Formula  Space group  Case  Method  Remark  Result
hexagonal AlMoO3  P63/mmc, #194  -  r2SCAN+U  -  density 5.40 g/cm³; energy above competing phases 12 meV/atom
tetragonal CuS2 (copper disulfide)  P-421m, #113  -  rev-vdW-DF2  -  energy of formation -0.13 eV/atom
monoclinic Hf3K2O8  P21/m, #11  -  r2SCAN0  -  energy of formation -3.04 eV/atom
rhombohedral MgSiTe3  R-3, #148  -  r2SCAN+rVV10  -  energy of formation -0.37 eV/atom
cubic As4Si27  I-43m, #217  -  r2SCANh  -  computed band gap 1.14 eV
TiW6Re3  P4/mmm  wavelength: 633, thickness: 10  PBEsol, from the optical spectrum  -  plasma energy of the free electrons 4.54 eV
rhombohedral C2HfLu  R-3m, #166  -  r2SCAN  -  density 11.70 g/cm³; energy above competing phases 109 meV/atom; cohesive energy 7.17 eV/atom; states at Fermi level 0.42 per eV per atom
monoclinic Sr3UO6 (tristrontium uranate)  P21/c, #14  -  r2SCAN  -  computed band gap 2.47 eV
triclinic Fe3NiP10S2  P-1, #2  -  PBEsol  -  volume 14.1 Å³/atom
trigonal CdN4W2Zn  P-3m1, #164  temperature: 300  Boltzmann equation in PET-MAD, on a structure that the potential relaxed and DFT didn't  -  share of the lattice thermal conductivity that is tunnelling between modes at 300 K by the Boltzmann equation in a learned potential 0.77 %; share of the heat-carrying phonons' scattering that is by four-phonon collisions at 300 K by the Boltzmann equation in a learned potential 10.5 %; free path beyond which half of the heat is carried at 300 K by the Boltzmann equation in a learned potential 34.4 nm; lattice thermal conductivity along a at 300 K by the Boltzmann equation in a learned potential 35.61 W/(m K); lattice thermal conductivity along b at 300 K by the Boltzmann equation in a learned potential 35.61 W/(m K); lattice thermal conductivity along c at 300 K by the Boltzmann equation in a learned potential 2.95 W/(m K)
(110)-oriented tetragonal Ga2SnTe surface  I-42d, #122  -  r2SCAN+rVV10  -  ionization energy 4.64 eV
monoclinic Sb2Zn  P21/c, #14  temperature: 600, bands: hse06, carriers: electrons, doping: 19  AMSET without the carriers' screening of phonons (r2SCAN's bands fitted to HSE06's, with spin-orbit coupling)  -  rate at which polar phonons scatter electrons in the pure crystal at 600 K 16.0 per ps; Seebeck coefficient with 10¹⁹ electrons per cm³ at 600 K by AMSET -321 μV/K
orthorhombic FrLuO2  Pbca, #61  temperature: 300  Boltzmann equation in r2SCAN+rVV10  -  mean width of the phonons, as a share of their frequency, at 300 K by the Boltzmann equation in r2SCAN 14.00 %
Be7SnTe8  P3m1  -  r2SCAN+rVV10  -  net moment 0.00 μB/atom
Y3RuO6  R-3  -  Boltzmann equation in r2SCAN  without scattering by spins  ratio of the lattice thermal conductivity in r2SCAN at 300 K in the best direction to that in the worst 1.3; lattice thermal conductivity in r2SCAN at 300 K in the worst direction 6.23 W/(m K); mean lattice thermal conductivity at 300 K by the Boltzmann equation in r2SCAN 7.64 W/(m K)
tetragonal AlSe2Tl  I4/mcm, #140  -  r2SCAN+rVV10  -  density 6.25 g/cm³; energy above competing phases -71 meV/atom; cohesive energy 3.75 eV/atom
orthorhombic CdF5InOZn  Cmm2, #35  -  HSE06  -  computed band gap 3.28 eV
orthorhombic Na2NiO4Ti  Pbcm, #57  -  HSE06, on the structure from r2SCAN+U, of the electrons alone, at long wavelengths  -  birefringence 0.337; refractive index 1.956
tetragonal BaNa2O  I4/mmm, #139  -  r2SCAN  -  volume 28.9 Å³/atom
monoclinic AgGaMgSe3  Cm, #8  -  HSEsol  -  computed band gap 1.20 eV
Ga5P3Se3  Pmc21  (100) surface  r2SCAN+rVV10  -  surface energy 0.72 J/m2
monoclinic As2Fe2Ga  Pm, #6  -  r2SCAN  -  volume 18.4 Å³/atom
rhombohedral Ca2Fe3O24P6Sb  R3, #146  -  r2SCAN+U  -  volume 12.9 Å³/atom
hexagonal AlGeO3  P63/mcm, #193  -  HSE06  -  energy of formation -2.35 eV/atom